Simulation summary

DFT (PBEsol) gives Al2In2N3As (Cm) (+2.4% uniaxial strain along [010]) a volume of 15.4 Å³ per atom.

DFT (r2SCAN) gives GaMnS2I (P2/m) (on the lattice of MnGaSe2I) a largest spin moment on one atom of 4.403 μB.